First-principles data

With r2SCAN-D4//ωB97X-D3(BJ), we obtain for the gas-phase dissociation CoCp(CO)(NMe3) → CoCp(NMe3) + CO (remark: not checked against measurements; a ground state's spin is unsure) a bond dissociation energy at 0 K of 1.66 eV.
With RPBE//r2SCAN+rVV10, we obtain for the reaction SiH3* → SiH2* + H* (decomposition of an adsorbed fragment; the group's H moves to a surface Al atom that is three or more bonds from its site, and its Si atom bonds to a surface N atom that is two bonds from its site) at two bonded surface atoms (Al-H and N-SiH3) on otherwise clean AlN(10-10) (1.23 nm² supercell) (remark: not checked against measurements) a reaction energy of 0.91 eV.
With RPBE//r2SCAN+rVV10, we obtain for the reaction 1/2 O2(g) → O(surface) on initially clean NiSi(010) (Pnma setting, b the shortest axis) after adsorption of 7.1 O/nm² (1.13 nm² surface cell) (remark: not checked against measurements; a rebuilt layer, which a real surface needn't reach; the starting surface has a lower form) a mean reaction energy (from zero up to this coverage) of -3.32 eV and a mean reaction energy (from 3.5 per nm² up to this coverage) of -3.39 eV.
With r2SCAN on HSE06 geometries, we obtain for Ga on Si's site next to interstitial Cu in α-quartz SiO2 in P3221 (charge -1, spin 1/2, about C1 symmetry, nucleus: Si with 4 O at 1.64 to 1.72 Å and 1 Cu at 2.34 Å, 2.34 Å from the atom with the most spin) (remark: this charge is never the stable one; the isotropic part lacks core polarization) an isotropic ²⁹Si hyperfine coupling a of -264 MHz and an axial ²⁹Si hyperfine coupling b (A∥ = a + 2b) of -19.3 MHz.